DFT results

Q: What does DFT (PBE) give for Al2Ga2S3Se3 [Cm, #8] (remark: doubtful: it includes the strain energy of another functional's geometry)?
A: The mixing enthalpy with respect to Cm GaAlS3 and Cm GaAlSe3 is 9.460 meV per atom.